Compound	Symmetry	System	Method	Result
hcp Os	-	+0.8% biaxial strain parallel to (0001)	PBEsol	resistivity times mean free path, ρλ (in the basal plane) 6.505 10⁻¹⁶ Ω m²; resistivity times mean free path, ρλ (along c) 4.335 10⁻¹⁶ Ω m²; energy relative to the unstrained cell 5.293 meV/atom; mean in-plane stress, positive in tension 7.030 GPa
Cu3Au-type InPt3	-	-1.5% biaxial strain parallel to (001)	PBEsol	resistivity times mean free path, ρλ (in the basal plane) 9.067 10⁻¹⁶ Ω m²; resistivity times mean free path, ρλ (along c) 10.17 10⁻¹⁶ Ω m²; energy relative to the unstrained cell 6.401 meV/atom; mean in-plane stress, positive in tension -4.379 GPa
ε-HfH2	I4/mmm	-	LDA	resistivity times mean free path, ρλ (in the basal plane) 19.24 10⁻¹⁶ Ω m²; resistivity times mean free path, ρλ (along c) 17.98 10⁻¹⁶ Ω m²
B2 ZnY	Pm-3m, #221	-2% biaxial strain parallel to (001)	PBEsol	resistivity times mean free path, ρλ (in the basal plane) 12.85 10⁻¹⁶ Ω m²; resistivity times mean free path, ρλ (along c) 8.549 10⁻¹⁶ Ω m²; energy relative to the unstrained cell 5.406 meV/atom; mean in-plane stress, positive in tension -1.885 GPa
RuCu2Al	P-3m1	-	r2SCAN	resistivity times mean free path, ρλ (in the basal plane) 6.955 10⁻¹⁶ Ω m²; resistivity times mean free path, ρλ (along c) 10.53 10⁻¹⁶ Ω m²; Poisson's ratio (Hill average) 0.320; longitudinal speed of sound in a polycrystal 5.798 km/s; transverse speed of sound in a polycrystal 2.984 km/s; elastic Debye temperature 424.6 K
HfTiC	R3m	-	r2SCAN	resistivity times mean free path, ρλ (in the basal plane) 10.92 10⁻¹⁶ Ω m²; resistivity times mean free path, ρλ (along c) 18.06 10⁻¹⁶ Ω m²
omega-phase Ti	-	under 12 GPa	PBE	resistivity times mean free path, ρλ (in the basal plane) 11.87 10⁻¹⁶ Ω m²; resistivity times mean free path, ρλ (along c) 12.87 10⁻¹⁶ Ω m²
VRuN2	P-6m2, #187	-	PBEsol	resistivity times mean free path, ρλ (in the basal plane) 7.557 10⁻¹⁶ Ω m²; resistivity times mean free path, ρλ (along c) 6.496 10⁻¹⁶ Ω m²
rocksalt NbC	Fm-3m, #225	-0.8% biaxial strain parallel to (001)	r2SCAN	resistivity times mean free path, ρλ (in the basal plane) 7.067 10⁻¹⁶ Ω m²; resistivity times mean free path, ρλ (along c) 7.181 10⁻¹⁶ Ω m²; energy relative to the unstrained cell 3.234 meV/atom; mean in-plane stress, positive in tension -5.940 GPa
rock-salt TaC	Fm-3m	+1.2% uniaxial strain along [001]	r2SCAN	resistivity times mean free path, ρλ (in the basal plane) 7.017 10⁻¹⁶ Ω m²; resistivity times mean free path, ρλ (along c) 7.144 10⁻¹⁶ Ω m²; energy relative to the unstrained cell 2.883 meV/atom; uniaxial stress, positive in tension 7.230 GPa
LiAg	I41/amd, #141	-	PBE	resistivity times mean free path, ρλ (in the basal plane) 12.41 10⁻¹⁶ Ω m²; resistivity times mean free path, ρλ (along c) 8.341 10⁻¹⁶ Ω m²
NbSiC2	P3m1, #156	-	r2SCAN	resistivity times mean free path, ρλ (in the basal plane) 12.20 10⁻¹⁶ Ω m²; resistivity times mean free path, ρλ (along c) 8.878 10⁻¹⁶ Ω m²; Poisson's ratio (Hill average) 0.293; longitudinal speed of sound in a polycrystal 8.175 km/s; transverse speed of sound in a polycrystal 4.423 km/s; elastic Debye temperature 636.1 K
hcp Y	P63/mmc	at 1.5 GPa	PBEsol	resistivity times mean free path, ρλ (in the basal plane) 13.18 10⁻¹⁶ Ω m²; resistivity times mean free path, ρλ (along c) 5.839 10⁻¹⁶ Ω m²
white tin (Sn)	-	-	r2SCAN	resistivity times mean free path, ρλ (in the basal plane) 8.259 10⁻¹⁶ Ω m²; resistivity times mean free path, ρλ (along c) 9.696 10⁻¹⁶ Ω m²
CaF2-type NiSi2	-	-2.25% strain along [001], no Poisson relaxation	r2SCAN	resistivity times mean free path, ρλ (in the basal plane) 13.65 10⁻¹⁶ Ω m²; resistivity times mean free path, ρλ (along c) 15.15 10⁻¹⁶ Ω m²; energy relative to the unstrained cell 4.527 meV/atom; uniaxial stress, positive in tension -4.974 GPa
Ag	Fm-3m, #225	+1.5% biaxial strain parallel to (001)	PBEsol	resistivity times mean free path, ρλ (in the basal plane) 8.374 10⁻¹⁶ Ω m²; resistivity times mean free path, ρλ (along c) 8.449 10⁻¹⁶ Ω m²; energy relative to the unstrained cell 1.296 meV/atom; mean in-plane stress, positive in tension 1.233 GPa
AlB2-type YSi2	-	using the YGa2 cell parameters	r2SCAN	resistivity times mean free path, ρλ (in the basal plane) 6.891 10⁻¹⁶ Ω m²; resistivity times mean free path, ρλ (along c) 14.84 10⁻¹⁶ Ω m²
hexagonal close-packed Sr	-	-	r2SCAN	resistivity times mean free path, ρλ (in the basal plane) 35.40 10⁻¹⁶ Ω m²; resistivity times mean free path, ρλ (along c) 20.12 10⁻¹⁶ Ω m²
VTi2CN2	I4/mmm, #139	-	r2SCAN	resistivity times mean free path, ρλ (in the basal plane) 6.208 10⁻¹⁶ Ω m²; resistivity times mean free path, ρλ (along c) 29.97 10⁻¹⁶ Ω m²; Poisson's ratio (Hill average) 0.219; longitudinal speed of sound in a polycrystal 10.15 km/s; transverse speed of sound in a polycrystal 6.089 km/s; elastic Debye temperature 952.4 K
β-LiAl	Fd-3m	+2% biaxial strain in the (001) plane	PBE	resistivity times mean free path, ρλ (in the basal plane) 29.87 10⁻¹⁶ Ω m²; resistivity times mean free path, ρλ (along c) 55.61 10⁻¹⁶ Ω m²; energy relative to the unstrained cell 1.917 meV/atom; mean in-plane stress, positive in tension 1.079 GPa
B2 ScAg	Pm-3m	+3% uniaxial strain along [001]	r2SCAN	resistivity times mean free path, ρλ (in the basal plane) 10.55 10⁻¹⁶ Ω m²; resistivity times mean free path, ρλ (along c) 9.204 10⁻¹⁶ Ω m²; energy relative to the unstrained cell 3.050 meV/atom; uniaxial stress, positive in tension 1.624 GPa
NbC2	P6/mmm, #191	using the NbB2 cell parameters	PBEsol	resistivity times mean free path, ρλ (in the basal plane) 4.288 10⁻¹⁶ Ω m²; resistivity times mean free path, ρλ (along c) 4.459 10⁻¹⁶ Ω m²
AlPt	R-3m, #166	-	PBEsol	resistivity times mean free path, ρλ (in the basal plane) 13.56 10⁻¹⁶ Ω m²; resistivity times mean free path, ρλ (along c) 7.344 10⁻¹⁶ Ω m²
fluorite-type Ga2Au	-	+3% biaxial strain parallel to (001)	PBE	resistivity times mean free path, ρλ (in the basal plane) 9.422 10⁻¹⁶ Ω m²; resistivity times mean free path, ρλ (along c) 12.09 10⁻¹⁶ Ω m²
NbCu2Ir	P4/mmm	on the lattice of NbRu2Ir	r2SCAN	resistivity times mean free path, ρλ (in the basal plane) 6.608 10⁻¹⁶ Ω m²; resistivity times mean free path, ρλ (along c) 13.65 10⁻¹⁶ Ω m²
rocksalt LaS	-	+2% biaxial strain parallel to (001)	PBEsol	resistivity times mean free path, ρλ (in the basal plane) 11.75 10⁻¹⁶ Ω m²; resistivity times mean free path, ρλ (along c) 10.62 10⁻¹⁶ Ω m²; energy relative to the unstrained cell 13.69 meV/atom; mean in-plane stress, positive in tension 4.206 GPa
fluorite-type Sn2Pt	-	-3% uniaxial deformation along [111]	PBEsol	resistivity times mean free path, ρλ (in the basal plane) 13.17 10⁻¹⁶ Ω m²; resistivity times mean free path, ρλ (along c) 14.61 10⁻¹⁶ Ω m²; energy relative to the unstrained cell 6.124 meV/atom; uniaxial stress, positive in tension -2.826 GPa